{"formula": "hexagonal carbon dioxide (CO₂)", "sg": "P6₂22, #180", "xc": "AM05", "calculated band gap [eV]": 6.2}